First-principles data

Task: estimate the HSE06+SOC result for holes in C<sub>18</sub>H<sub>26</sub>K<sub>2</sub>N<sub>2</sub>O<sub>4</sub>S<sub>4</sub> (P-1) (remark: The holes are so heavy that they may hop rather than move in bands, which the calculation assumes).
Answer: (PF/τ)_max (300 K) 1.9 ×10¹⁰ W/(m K² s), (PF/τ)_max (600 K) 1.8 ×10¹⁰ W/(m K² s) and (PF/τ)_max (900 K) 1.7 ×10¹⁰ W/(m K² s)

Q: What does PBEsol+U give for SrRhRuO<sub>6</sub> (P312) (remark: without LO-TO splitting)?
A: The highest-frequency Γ mode without LO–TO splitting is 636 1/cm.

Q: What does r²SCAN give for Ca3Ga2P4 (C2/c)?
A: The Raman shift of the strongest line is 316 1/cm, the percentage contribution of the strongest mode to the total integrated Raman intensity is 34, the Raman efficiency dS/dΩ of the most intense line is 1300 ×10⁻⁹ per cm per sr, the combined scattering efficiency of all Raman-active modes is 3800 ×10⁻⁹ per cm per sr and the average electronic dielectric constant is 8.63.

Task: estimate the r²SCAN result for Y2AgAuO4 (P-6m2).
Answer: max. polar LO freq. 680 1/cm